First-principles data

IrNi5 (Cmmm), -0.75% biaxial strain in the (010) plane / r²SCAN / distance from nickel to the furthest atom in its first coordination sphere 2.551 angstrom / ε⊥ (normal to the (010) plane) 0.883 %
Pt2Mo-type Ni2V (Immm) / r²SCAN / distance from nickel to the furthest atom in its first coordination sphere 2.535 angstrom
MnP-type NiSi (Pnma) / r²SCAN / distance from nickel to the furthest atom in its first coordination sphere 2.682 angstrom
GaNi4Nb (C2/m), +2% (010) biaxial strain / r²SCAN / distance from nickel to the furthest atom in its first coordination sphere 2.807 angstrom / ε⊥ (normal to the (010) plane) -2.935 %
IrAgNiCo (Pmm2), -1% strain applied along the [010] axis / r²SCAN / distance from nickel to the furthest atom in its first coordination sphere 3.056 angstrom / average transverse strain 0.316 %
Ni2SmP2 (Fmmm) / PBEsol / distance from nickel to the furthest atom in its first coordination sphere 2.260 angstrom
Ag3CuNi (Cm), at 8 gigapascals / r²SCAN / distance from nickel to the furthest atom in its first coordination sphere 2.751 angstrom / volume strain εV -5.247 %
Al3Ni5 (Cmmm), -1% (100) biaxial strain / r²SCAN / distance from nickel to the furthest atom in its first coordination sphere 3.001 angstrom / ε⊥ (normal to the (100) plane) 1.328 %
NiCu2Y6Mg3 (Cmmm), -1% (010) biaxial strain / r²SCAN / distance from nickel to the furthest atom in its first coordination sphere 2.944 angstrom / ε⊥ (normal to the (010) plane) 0.921 %
Au9Pt2Ni (C2/m), -1.5% (001) biaxial strain / r²SCAN / distance from nickel to the furthest atom in its first coordination sphere 2.821 angstrom / ε⊥ (normal to the (001) plane) 2.035 %
B33 TiNi, -1.5% (001) biaxial strain / r²SCAN / distance from nickel to the furthest atom in its first coordination sphere 2.854 angstrom / ε⊥ (normal to the (001) plane) 1.662 %
Ti6Nb3NiPd2 (Cmmm) / r²SCAN / distance from nickel to the furthest atom in its first coordination sphere 2.719 angstrom
Ir7NiTa4 (C2/m), -1% (001) biaxial strain / r²SCAN / distance from nickel to the furthest atom in its first coordination sphere 2.748 angstrom / ε⊥ (normal to the (001) plane) 0.956 %